Compound; Space group; Case; Method; Result
Sn2Sb2Te5; P-3m1; -; r2SCAN+rVV10; bulk modulus 36 GPa
PdCuC; P-1; -; DFT-r2SCAN; "density 8.55 g/cm³; energy above competing phases 95 meV/atom; cohesive energy 5.19 eV/atom; states at Fermi level 0.28 per eV per atom"
TlPd2TiO5; #74; -; DFT-r2SCAN; "density 7.81 g/cm³; energy above competing phases 129 meV/atom; cohesive energy 4.71 eV/atom; states at Fermi level 0.27 per eV per atom"
Ba2MgO3; #15; (001) surface plane; DFT-r2SCAN; surface energy 0.78 J/m²